Compound & Symmetry & Method & Atomic volume [Å³/atom] \\
\hline
Na4Sn2OsVO12 & P-1, No. 2 & DFT (r2SCAN) & 11.2 \\